Relaxed structures from a DFT study of a Ge dangling bond (backed by three Ge) near the interface of SiO2 on Ge(001)

They can include metastable forms and reference structures, such as a clean host or a free molecule. Learned potentials proposed many of the starting structures, and made any amorphous part.

A reaction's end (Ge96H4O71Si30), relaxed in r2SCAN:
201
Lattice="11.3532 0 0 0 11.3532 0 -0.0758 -0.4005 28.642" pbc="T T T"
O 8.001 7.949 0.041
O 11.283 5.729 0.417
O 5.501 11.28 0.369
Ge 3.795 3.819 0.614
Ge 9.94 9.999 0.619
Ge 6.884 6.84 0.836
Ge 6.915 0.808 0.86
Ge 10.274 4.359 0.91
Ge 2.123 1.936 1.035
Ge 4.46 10.011 1.088
Ge 1.19 6.729 1.172
H 6.378 2.037 1.814
Ge 8.416 5.452 2.169
Ge 11.244 8.524 2.187
Ge 0.104 2.707 2.256
Ge 8.55 11.097 2.309
Ge 2.82 -0.031 2.35
Ge 2.788 5.349 2.372
Ge 5.609 8.3 2.352
Ge 5.203 2.998 2.504
Ge 9.89 1.361 3.631
Ge 9.81 7.017 3.588
Ge 6.99 4.175 3.722
Ge 4.116 6.923 3.726
Ge 7.059 9.731 3.746
Ge 1.325 9.869 3.668
Ge 4.197 1.256 3.89
Ge 1.32 4.115 3.856
Ge 8.422 2.72 5.09
Ge 11.216 5.61 5.101
Ge 2.714 8.405 5.097
Ge 11.263 11.267 5.104
Ge 2.745 2.695 5.245
Ge 5.599 5.595 5.164
Ge 8.475 8.351 5.156
Ge 5.662 11.186 5.187
Ge 9.826 4.167 6.523
Ge 1.312 6.989 6.547
Ge 4.163 9.782 6.543
Ge 9.882 9.813 6.543
Ge 1.308 1.284 6.599
Ge 7.062 1.289 6.569
Ge 4.2 4.139 6.584
Ge 7.022 6.982 6.583
Ge 5.62 2.708 7.983
Ge 11.255 2.753 7.951
Ge 2.754 5.564 7.961
Ge 8.427 5.551 7.986
Ge 5.588 8.387 7.968
Ge 11.281 8.405 7.993
Ge 2.751 11.211 7.972
Ge 8.466 11.219 7.974
Ge 4.179 1.279 9.384
Ge 9.868 1.319 9.365
Ge 1.342 4.138 9.389
Ge 7.028 4.131 9.411
Ge 4.181 6.97 9.385
Ge 9.849 6.974 9.408
Ge 1.343 9.821 9.419
Ge 7.006 9.809 9.374
Ge 5.596 -0.141 10.803
Ge 11.274 -0.069 10.799
Ge 2.762 2.697 10.805
Ge 8.454 2.697 10.799
Ge 5.594 5.549 10.807
Ge 11.288 5.554 10.814
Ge 2.786 8.401 10.796
Ge 8.411 8.406 10.809
Ge 7.035 1.266 12.199
Ge 4.199 4.103 12.215
Ge 9.886 4.089 12.217
Ge 1.374 6.997 12.196
Ge 6.991 6.985 12.239
Ge 9.813 9.89 12.186
Ge 1.344 1.3 12.267
Ge 4.183 9.806 12.25
Ge 11.288 8.504 13.503
Ge 5.641 2.66 13.611
Ge 2.793 5.544 13.594
Ge 8.44 5.518 13.563
Ge 2.743 -0.154 13.678
Ge 8.399 -0.107 13.704
Ge 11.284 2.7 13.717
Ge 5.566 8.389 13.707
Ge 9.913 6.999 14.81
Ge 4.177 1.283 15.043
Ge 7.075 4.076 15.004
Ge 1.331 4.229 15.07
Ge 4.13 6.962 15.114
Ge 1.337 9.767 15.11
Ge 6.97 9.802 15.148
Ge 9.84 1.281 15.165
Ge 0.366 6.195 16.209
Ge 3.04 3.022 16.3
Ge 5.486 5.317 16.338
Ge 8.693 8.474 16.27
Ge 8.79 3.075 16.434
Ge 2.225 7.864 16.362
Ge 5.53 -0.098 16.534
Ge 11.014 10.921 16.503
H 9.871 4.144 16.593
O 9.966 9.543 16.839
O 4.218 4.211 16.898
O 6.634 1.004 17.371
O 2.439 2.344 17.835
O 6.468 5.692 17.784
O 10.846 6.067 17.765
O 8.262 7.676 17.778
H 2.512 8.201 17.822
O 4.59 10.45 17.832
O 8.376 2.727 18.132
O 5.686 8.094 18.126
O -0.043 0.003 18.206
Si 6.929 7.095 18.459
Si 7.043 1.953 18.62
O 1.26 4.522 18.73
Si 5.17 9.398 18.928
O 5.876 2.995 18.981
Si 2.214 3.287 19.124
Si 0.144 5.6 19.167
O 8.962 10.62 19.315
Si 10.566 10.756 19.52
O 3.564 3.952 19.679
O 6.428 10.006 19.713
O 0.825 6.885 19.884
O 11.071 9.267 19.889
O 7.277 1.115 19.976
O 4.068 8.917 19.989
Si 5.077 3.753 20.139
O 10.396 4.917 20.114
O 7.26 7.033 20.064
Si 7.648 10.916 20.196
O 1.598 2.423 20.343
O 5.607 5.223 20.465
O 10.862 0.391 20.765
Si 0.508 8.201 20.771
O 9.554 2.64 21.219
Si 6.884 5.889 21.159
Si 9.579 4.255 21.331
O 8.074 4.81 21.287
O 1.869 8.896 21.312
Si 3.408 8.41 21.365
O 3.379 6.784 21.47
O 5.133 2.978 21.561
O 1.681 4.562 21.834
O 7.893 10.633 21.762
Si 10.453 1.463 21.893
Si 1.622 2.916 21.89
O 11.071 7.692 22.099
Si 2.679 5.703 22.465
O 0.37 2.186 22.577
O 4.192 9.072 22.62
O 2.896 2.439 22.746
O 10.315 4.624 22.733
O 6.482 6.394 22.657
Si 4.265 3.282 22.897
Si 8.198 0.064 23.143
O 9.683 0.679 23.082
O 3.884 4.845 23.142
O 7.185 1.306 23.35
O 4.869 0.147 23.533
O 1.778 6.587 23.481
Si 0.38 7.42 23.56
Si 4.357 10.018 23.923
O 5.113 2.73 24.136
Si 5.811 1.28 24.19
Si 9.922 5.177 24.194
O 8.334 5.369 24.151
Si 7.054 6.325 24.182
O 0.648 8.857 24.235
O 10.691 6.573 24.45
O 7.976 10.375 24.355
O 7.521 7.812 24.577
O 2.919 10.209 24.617
O 5.499 9.419 24.919
Si 7.1 9.262 25.131
Si 1.647 9.508 25.31
O 10.24 4.176 25.429
O 6.122 5.714 25.383
O 6.123 1.005 25.763
O 8.318 2.477 26.035
O 2.236 8.324 26.246
O 0.8 10.565 26.205
Si 9.212 3.719 26.595
Si 6.902 2.057 26.712
H 9.521 7.73 26.657
O 7.538 9.323 26.704
Si 6.532 4.98 26.792
O 6.034 3.43 26.857
O 8.165 4.939 26.946
Si 8.625 8.465 27.572
Si 2.441 8.325 27.843
Si 0.832 10.857 27.805
O 9.931 3.246 27.952
O 1.689 0.84 28.053
O 7.25 1.409 28.144
O 5.923 5.764 28.079
O 3.948 8.743 28.243
O 2.027 6.884 28.398
O 1.482 9.5 28.474
O 10.761 -0.353 28.562

A reaction's end (Ge96H4O71Si30), relaxed in r2SCAN:
201
Lattice="11.3532 0 0 0 11.3532 0 -0.0758 -0.4005 28.642" pbc="T T T"
O 11.336 5.696 0.37
O 5.645 11.213 0.373
Ge 9.829 10.113 0.64
Ge 6.935 6.861 0.807
Ge 10.273 4.375 0.886
Ge 4.51 10.042 1.049
Ge 6.698 1.113 1.053
Ge 2.005 1.845 1.104
Ge 3.648 3.691 1.051
Ge 1.138 6.791 1.151
Ge 8.432 5.462 2.163
Ge 11.172 8.578 2.158
Ge 0.056 2.737 2.298
Ge 5.652 8.332 2.32
Ge 8.441 11.271 2.277
Ge 5.462 2.726 2.369
Ge 2.708 5.464 2.435
Ge 2.859 11.291 2.373
Ge 9.819 7.021 3.587
Ge 9.899 1.326 3.663
Ge 7.025 4.11 3.666
Ge 4.19 6.938 3.717
Ge 1.332 9.838 3.65
Ge 7.095 9.774 3.722
Ge 4.224 1.269 3.885
Ge 1.321 4.112 3.886
Ge 8.458 2.716 5.098
Ge 5.638 5.541 5.122
Ge 11.222 5.618 5.116
Ge 2.745 8.394 5.084
Ge 8.478 8.362 5.139
Ge 11.299 11.247 5.107
Ge 2.774 2.692 5.247
Ge 5.671 11.179 5.183
Ge 9.836 4.17 6.534
Ge 1.337 6.989 6.544
Ge 4.174 9.783 6.541
Ge 9.896 9.805 6.538
Ge 1.332 1.278 6.594
Ge 7.076 1.285 6.562
Ge 4.224 4.137 6.579
Ge 7.035 6.964 6.55
Ge 11.272 2.746 7.946
Ge 5.6 8.37 7.949
Ge 5.638 2.703 7.981
Ge 2.775 5.561 7.958
Ge 8.437 5.557 7.985
Ge 11.297 8.403 7.989
Ge 2.766 11.208 7.975
Ge 8.479 11.215 7.967
Ge 4.197 1.274 9.384
Ge 9.88 1.315 9.36
Ge 1.36 4.132 9.384
Ge 7.042 4.13 9.409
Ge 4.196 6.968 9.383
Ge 9.865 6.972 9.406
Ge 1.355 9.819 9.418
Ge 7.019 9.796 9.36
Ge 11.284 -0.072 10.799
Ge 2.776 2.691 10.803
Ge 8.466 2.693 10.796
Ge 5.607 5.545 10.806
Ge 11.302 5.547 10.812
Ge 2.797 8.397 10.794
Ge 8.425 8.403 10.806
Ge 5.611 11.2 10.797
Ge 7.047 1.259 12.195
Ge 4.21 4.099 12.212
Ge 9.898 4.083 12.216
Ge 1.385 6.994 12.195
Ge 7.004 6.981 12.237
Ge 9.823 9.888 12.186
Ge 1.355 1.296 12.266
Ge 4.193 9.801 12.25
Ge 11.298 8.501 13.504
Ge 5.651 2.653 13.607
Ge 2.803 5.539 13.592
Ge 8.45 5.513 13.563
Ge 2.751 -0.159 13.681
Ge 8.408 -0.111 13.707
Ge 11.294 2.695 13.718
Ge 5.575 8.383 13.705
Ge 9.922 6.996 14.809
Ge 4.186 1.279 15.045
Ge 7.081 4.07 15.002
Ge 1.341 4.224 15.069
Ge 4.138 6.957 15.112
Ge 1.343 9.765 15.117
Ge 6.977 9.796 15.149
Ge 9.847 1.278 15.17
Ge 0.374 6.189 16.208
Ge 3.047 3.017 16.304
Ge 5.491 5.311 16.338
Ge 8.699 8.467 16.272
Ge 8.792 3.071 16.439
Ge 2.232 7.858 16.361
Ge 5.534 -0.106 16.536
Ge 11.015 10.92 16.516
H 9.87 4.141 16.6
O 9.967 9.54 16.842
O 4.223 4.208 16.905
O 6.638 0.996 17.375
O 2.44 2.337 17.835
O 6.475 5.69 17.78
O 10.851 6.062 17.762
O 8.271 7.668 17.779
H 2.522 8.189 17.823
O 4.591 10.442 17.833
O 8.37 2.725 18.136
O 5.698 8.095 18.129
O 11.29 0.001 18.223
Si 6.936 7.09 18.46
Si 7.04 1.946 18.624
O 1.263 4.516 18.727
Si 5.166 9.391 18.933
O 5.867 2.982 18.987
Si 2.207 3.275 19.127
Si 0.141 5.588 19.166
O 8.947 10.598 19.341
Si 10.551 10.741 19.536
O 3.556 3.927 19.698
O 6.407 10.005 19.74
O 0.817 6.87 19.893
O 11.064 9.25 19.887
O 7.275 1.111 19.981
O 4.051 8.896 19.976
Si 5.074 3.743 20.147
O 10.387 4.898 20.102
O 7.264 7.024 20.064
Si 7.633 10.912 20.218
O 1.573 2.417 20.341
O 5.6 5.22 20.451
O 10.85 0.365 20.789
Si 0.497 8.187 20.777
O 9.549 2.623 21.216
Si 6.878 5.876 21.153
Si 9.57 4.238 21.321
O 8.063 4.791 21.275
O 1.858 8.885 21.316
Si 3.398 8.402 21.361
O 3.371 6.776 21.478
O 5.145 2.984 21.578
O 1.669 4.555 21.841
O 7.868 10.644 21.787
Si 10.442 1.45 21.906
Si 1.611 2.907 21.89
O 11.057 7.682 22.105
Si 2.667 5.695 22.472
O 0.364 2.174 22.584
O 4.186 9.08 22.603
O 2.893 2.428 22.731
O 10.304 4.613 22.721
O 6.472 6.374 22.652
Si 4.259 3.274 22.906
O 9.666 0.681 23.101
Si 8.179 0.067 23.172
O 3.869 4.835 23.152
O 7.169 1.308 23.395
O 1.768 6.584 23.486
O 4.858 0.143 23.566
Si 0.362 7.406 23.567
Si 4.345 10.007 23.922
O 8.322 5.35 24.145
Si 5.793 1.276 24.235
O 5.087 2.723 24.157
Si 9.909 5.152 24.187
Si 7.05 6.316 24.176
O 0.616 8.844 24.248
O 7.959 10.372 24.379
O 10.681 6.545 24.453
O 7.525 7.806 24.547
O 2.9 10.185 24.607
O 5.481 9.386 24.909
Si 7.082 9.24 25.129
Si 1.625 9.501 25.309
O 10.222 4.135 25.41
O 6.122 5.724 25.389
O 6.092 1.007 25.811
O 8.297 2.443 26.065
O 0.796 10.578 26.203
O 2.202 8.319 26.255
Si 9.202 3.688 26.589
H 9.639 7.92 26.635
O 7.49 9.273 26.706
Si 6.879 2.055 26.766
Si 6.533 4.98 26.793
O 6.011 3.441 26.858
O 8.165 4.915 26.938
Si 8.645 8.504 27.561
Si 2.443 8.354 27.847
Si 0.81 10.86 27.803
O 9.947 3.235 27.942
O 1.68 0.842 28.074
O 5.934 5.761 28.09
O 7.22 1.463 28.215
O 3.947 8.812 28.198
H 3.925 3.645 28.258
O 2.08 6.912 28.44
O 1.458 9.507 28.48
O 10.745 -0.317 28.557
O 8.062 7.415 28.583

A reaction's end (Ge96H4O71Si30), relaxed in r2SCAN:
201
Lattice="11.3532 0 0 0 11.3532 0 -0.0758 -0.4005 28.642" pbc="T T T"
O 0.095 5.596 0.367
O 5.694 11.211 0.412
Ge 3.765 3.869 0.566
Ge 9.719 10.254 0.63
Ge 6.975 6.876 0.791
Ge 10.283 4.338 0.9
Ge 2.125 1.954 1.014
Ge 0.87 7.007 1.02
Ge 6.63 1.206 1.093
Ge 4.517 10.07 1.066
Ge 8.436 5.452 2.159
H 1.78 6.388 2.239
Ge 11.004 8.723 2.198
Ge 2.856 -0.004 2.332
Ge 8.394 0.031 2.319
Ge 0.119 2.702 2.265
Ge 5.328 2.849 2.314
Ge 5.679 8.343 2.303
Ge 2.992 5.209 2.523
Ge 7.018 4.08 3.645
Ge 9.799 7.011 3.599
Ge 1.363 9.858 3.615
Ge 9.94 1.353 3.68
Ge 4.258 6.934 3.736
Ge 7.109 9.79 3.718
Ge 4.235 1.291 3.863
Ge 1.34 4.075 3.894
Ge 8.471 2.721 5.097
Ge 5.692 5.529 5.14
Ge 11.255 5.621 5.101
Ge 2.76 8.383 5.059
Ge 11.321 11.238 5.105
Ge 8.477 8.369 5.151
Ge 5.676 11.191 5.166
Ge 2.788 2.663 5.266
Ge 9.847 4.184 6.524
Ge 1.355 6.993 6.538
Ge 4.179 9.79 6.523
Ge 9.911 9.806 6.538
Ge 1.339 1.265 6.612
Ge 7.086 1.286 6.555
Ge 4.238 4.134 6.576
Ge 7.052 6.968 6.574
Ge 11.275 2.749 7.942
Ge 5.6 8.376 7.945
Ge 5.649 2.7 7.981
Ge 2.788 5.558 7.953
Ge 8.458 5.562 7.995
Ge 11.311 8.402 7.988
Ge 2.778 11.199 7.982
Ge 8.487 11.217 7.964
Ge 4.209 1.27 9.385
Ge 9.887 1.316 9.359
Ge 1.37 4.13 9.38
Ge 7.055 4.129 9.407
Ge 4.204 6.968 9.382
Ge 9.884 6.973 9.414
Ge 1.365 9.813 9.424
Ge 7.027 9.795 9.357
Ge 11.291 -0.073 10.797
Ge 2.784 2.687 10.801
Ge 8.474 2.691 10.797
Ge 5.616 5.543 10.803
Ge 11.316 5.543 10.815
Ge 2.806 8.392 10.799
Ge 8.433 8.403 10.805
Ge 5.622 11.198 10.799
Ge 7.057 1.256 12.197
Ge 4.22 4.096 12.21
Ge 9.907 4.08 12.217
Ge 1.395 6.99 12.2
Ge 7.012 6.978 12.235
Ge 9.83 9.888 12.186
Ge 1.363 1.294 12.266
Ge 4.202 9.798 12.251
Ge 11.306 8.501 13.504
Ge 5.659 2.65 13.606
Ge 2.812 5.533 13.593
Ge 8.458 5.509 13.562
Ge 2.758 -0.162 13.681
Ge 8.415 -0.114 13.71
Ge 11.301 2.69 13.719
Ge 5.584 8.378 13.704
Ge 9.93 6.993 14.806
Ge 4.195 1.276 15.044
Ge 7.088 4.066 15.003
Ge 1.349 4.219 15.068
Ge 4.145 6.952 15.111
Ge 1.349 9.764 15.121
Ge 9.854 1.276 15.173
Ge 6.983 9.791 15.15
Ge 0.382 6.184 16.203
Ge 3.055 3.012 16.303
Ge 5.495 5.305 16.337
Ge 8.707 8.462 16.269
Ge 8.798 3.068 16.442
Ge 2.239 7.854 16.36
Ge 5.539 -0.113 16.538
Ge 11.02 10.917 16.522
H 9.876 4.138 16.607
O 9.974 9.534 16.843
O 4.229 4.202 16.911
O 6.647 0.983 17.378
O 2.444 2.326 17.831
O 6.478 5.687 17.779
O 10.859 6.052 17.756
O 8.281 7.658 17.774
H 2.529 8.18 17.822
O 4.592 10.439 17.835
O 8.376 2.717 18.138
O 5.71 8.1 18.122
O 11.281 -0.005 18.233
Si 6.943 7.088 18.454
Si 7.047 1.936 18.626
O 1.282 4.516 18.719
Si 5.164 9.384 18.934
O 5.873 2.97 18.988
Si 2.208 3.263 19.123
Si 0.149 5.576 19.159
O 8.937 10.576 19.348
Si 10.541 10.725 19.541
O 3.559 3.895 19.714
O 6.392 10.003 19.758
O 0.816 6.857 19.894
O 11.058 9.234 19.887
O 7.282 1.103 19.984
O 4.045 8.875 19.966
O 10.397 4.875 20.089
O 7.265 7.021 20.059
Si 5.082 3.729 20.151
Si 7.627 10.902 20.227
O 1.55 2.409 20.328
O 5.6 5.211 20.442
O 10.837 0.343 20.8
Si 0.492 8.174 20.777
Si 6.881 5.868 21.142
O 9.547 2.609 21.211
Si 9.573 4.224 21.308
O 8.069 4.785 21.258
O 1.853 8.873 21.315
Si 3.393 8.389 21.355
O 3.366 6.764 21.478
O 5.167 2.979 21.587
O 1.664 4.542 21.836
O 7.863 10.637 21.797
Si 10.435 1.439 21.91
Si 1.605 2.894 21.878
O 11.054 7.667 22.106
Si 2.664 5.68 22.468
O 0.363 2.16 22.581
O 6.477 6.367 22.64
O 4.18 9.076 22.592
O 2.897 2.411 22.703
O 10.307 4.598 22.709
Si 4.259 3.259 22.901
O 9.652 0.685 23.111
O 3.865 4.819 23.147
Si 8.17 0.06 23.183
O 7.147 1.289 23.413
O 1.764 6.565 23.485
O 4.835 0.124 23.602
Si 0.356 7.383 23.567
Si 4.339 9.977 23.928
O 8.32 5.319 24.128
O 5.066 2.706 24.166
Si 9.908 5.125 24.177
Si 7.061 6.304 24.16
Si 5.774 1.261 24.259
O 0.607 8.814 24.26
O 7.961 10.359 24.389
O 10.675 6.519 24.452
O 7.557 7.788 24.531
O 2.902 10.122 24.637
O 5.487 9.343 24.89
Si 7.087 9.212 25.118
Si 1.608 9.468 25.33
O 10.222 4.106 25.398
O 6.128 5.727 25.375
O 6.078 1.007 25.835
O 8.293 2.428 26.077
O 0.78 10.556 26.205
O 2.157 8.287 26.302
Si 9.204 3.674 26.585
H 9.711 8.031 26.663
O 7.466 9.235 26.702
Si 6.87 2.061 26.781
Si 6.544 4.989 26.78
O 6.013 3.455 26.853
O 8.177 4.913 26.919
Si 8.652 8.535 27.567
Si 0.793 10.88 27.8
O 9.951 3.236 27.942
Si 2.442 8.394 27.881
O 1.68 0.846 28.039
O 5.965 5.798 28.069
O 7.207 1.488 28.239
O 3.944 8.867 28.194
O 10.718 -0.265 28.529
O 1.426 9.526 28.5
O 2.113 6.965 28.56
O 8.149 7.38 28.562

A reaction's end (Ge96H4O71Si30), relaxed in HSE06:
201
Lattice="11.3532 0 0 0 11.3532 0 -0.0758 -0.4005 28.642" pbc="T T T"
O 11.32 5.705 0.393
O 5.632 11.213 0.388
Ge 9.838 10.112 0.639
Ge 6.929 6.867 0.809
Ge 10.268 4.379 0.895
Ge 6.689 1.11 1.05
Ge 2 1.844 1.108
Ge 3.646 3.686 1.056
Ge 1.134 6.792 1.146
Ge 4.507 10.038 1.059
Ge 8.428 5.467 2.165
Ge 11.173 8.578 2.161
Ge 0.052 2.737 2.302
Ge 5.648 8.328 2.33
Ge 8.438 11.269 2.271
Ge 5.458 2.72 2.374
Ge 2.705 5.465 2.432
Ge 2.852 11.287 2.375
Ge 9.814 7.022 3.587
Ge 9.891 1.326 3.661
Ge 7.019 4.111 3.665
Ge 4.181 6.936 3.722
Ge 1.326 9.838 3.655
Ge 7.095 9.772 3.722
Ge 4.217 1.265 3.888
Ge 1.318 4.114 3.886
Ge 8.45 2.715 5.096
Ge 5.631 5.537 5.121
Ge 11.215 5.618 5.115
Ge 2.737 8.391 5.086
Ge 8.474 8.36 5.141
Ge 11.289 11.247 5.106
Ge 2.769 2.691 5.245
Ge 5.667 11.175 5.182
Ge 9.829 4.168 6.531
Ge 1.329 6.987 6.544
Ge 7.028 6.961 6.548
Ge 4.168 9.779 6.539
Ge 9.89 9.803 6.539
Ge 1.324 1.276 6.591
Ge 7.069 1.284 6.559
Ge 4.218 4.134 6.579
Ge 11.263 2.743 7.943
Ge 5.592 8.366 7.946
Ge 5.63 2.698 7.98
Ge 2.766 5.557 7.955
Ge 8.428 5.552 7.982
Ge 11.289 8.4 7.988
Ge 2.758 11.204 7.971
Ge 8.47 11.212 7.965
Ge 4.188 1.269 9.38
Ge 9.872 1.311 9.358
Ge 1.351 4.127 9.379
Ge 7.034 4.126 9.407
Ge 4.188 6.963 9.38
Ge 9.856 6.968 9.402
Ge 1.346 9.815 9.416
Ge 7.009 9.792 9.357
Ge 11.274 -0.078 10.796
Ge 2.766 2.684 10.796
Ge 8.456 2.688 10.793
Ge 5.597 5.54 10.804
Ge 11.293 5.541 10.805
Ge 2.788 8.391 10.789
Ge 8.415 8.398 10.799
Ge 5.6 11.195 10.795
Ge 7.037 1.253 12.193
Ge 4.2 4.09 12.206
Ge 9.889 4.079 12.211
Ge 1.375 6.985 12.189
Ge 6.994 6.979 12.231
Ge 4.18 9.796 12.245
Ge 9.811 9.88 12.18
Ge 1.346 1.292 12.261
Ge 11.287 8.489 13.495
Ge 5.636 2.645 13.604
Ge 2.79 5.528 13.584
Ge 8.44 5.508 13.554
Ge 2.736 -0.167 13.677
Ge 8.397 -0.12 13.7
Ge 11.283 2.688 13.711
Ge 5.563 8.378 13.696
Ge 9.914 6.986 14.805
Ge 4.171 1.267 15.043
Ge 7.07 4.068 14.989
Ge 1.33 4.214 15.063
Ge 4.128 6.947 15.096
Ge 1.325 9.753 15.107
Ge 6.962 9.79 15.141
Ge 9.841 1.268 15.158
Ge 0.367 6.176 16.204
Ge 3.033 3.004 16.304
Ge 5.477 5.304 16.328
Ge 2.224 7.848 16.344
Ge 8.683 8.457 16.259
Ge 8.785 3.065 16.416
Ge 5.528 -0.108 16.538
Ge 11 10.905 16.506
H 9.869 4.135 16.561
O 9.925 9.553 16.825
O 4.22 4.189 16.867
O 6.619 1.004 17.368
O 8.249 7.637 17.749
O 2.433 2.346 17.842
O 6.435 5.691 17.778
O 10.865 6.045 17.764
H 2.519 8.18 17.805
O 4.6 10.44 17.837
O 8.361 2.723 18.107
O 5.696 8.099 18.137
O 11.29 -0.021 18.207
Si 6.922 7.079 18.453
Si 7.042 1.945 18.614
O 1.256 4.505 18.758
Si 5.172 9.394 18.94
O 5.88 2.976 19.005
Si 2.227 3.283 19.137
Si 0.146 5.592 19.174
O 8.963 10.583 19.352
Si 10.564 10.743 19.534
O 3.579 3.964 19.655
O 6.417 10.009 19.735
O 0.818 6.881 19.888
O 11.084 9.264 19.909
O 7.3 1.104 19.96
O 4.065 8.903 19.989
O 10.395 4.92 20.122
O 7.263 7.011 20.053
Si 5.075 3.742 20.151
Si 7.645 10.908 20.213
O 1.649 2.413 20.368
O 5.62 5.202 20.485
O 10.863 0.395 20.761
Si 0.514 8.191 20.785
O 9.562 2.641 21.22
Si 6.895 5.88 21.162
Si 9.586 4.252 21.338
O 8.084 4.807 21.295
O 1.875 8.885 21.319
Si 3.413 8.409 21.373
O 3.387 6.786 21.501
O 5.09 2.967 21.57
O 7.869 10.648 21.783
Si 10.454 1.461 21.892
Si 1.635 2.91 21.912
O 1.7 4.555 21.851
O 11.083 7.684 22.114
Si 2.687 5.699 22.488
O 0.372 2.18 22.574
O 4.197 9.095 22.61
O 10.316 4.616 22.74
O 6.498 6.392 22.656
O 2.884 2.44 22.803
Si 4.257 3.277 22.924
O 9.679 0.678 23.077
Si 8.194 0.066 23.163
O 3.887 4.841 23.167
O 7.185 1.303 23.397
O 1.78 6.579 23.498
O 4.866 0.158 23.571
Si 0.382 7.409 23.576
Si 4.361 10.022 23.925
Si 5.811 1.284 24.234
O 5.121 2.735 24.151
Si 9.923 5.162 24.201
O 8.34 5.369 24.156
Si 7.066 6.329 24.181
O 0.64 8.845 24.252
O 7.984 10.37 24.367
O 10.7 6.551 24.461
O 7.533 7.816 24.559
O 2.919 10.193 24.614
O 5.503 9.408 24.905
Si 7.101 9.254 25.129
Si 1.644 9.51 25.311
O 10.226 4.147 25.425
O 6.138 5.733 25.39
O 6.103 1.02 25.808
O 8.302 2.452 26.079
O 0.813 10.584 26.199
O 2.221 8.332 26.257
Si 9.204 3.697 26.599
H 9.624 7.883 26.65
O 7.517 9.299 26.7
Si 6.88 2.067 26.768
Si 6.539 4.987 26.793
O 6.014 3.451 26.852
O 8.167 4.921 26.944
Si 8.646 8.508 27.565
Si 2.442 8.355 27.848
Si 0.817 10.864 27.798
O 9.94 3.247 27.954
O 1.673 0.848 28.081
O 5.942 5.759 28.093
O 7.198 1.475 28.219
O 3.943 8.788 28.226
H 3.926 3.636 28.261
O 2.053 6.916 28.426
O 10.75 -0.329 28.545
O 1.468 9.516 28.475
O 8.027 7.46 28.604
